First-principles data

GGA-PBEsol gives AgAl$_{7}$ (P4/mmm) a bulk modulus K of 87 GPa.

GGA-PBEsol gives ZnCdSb$_{4}$ (Pc) a conduction-band effective mass of 0.10 m_e.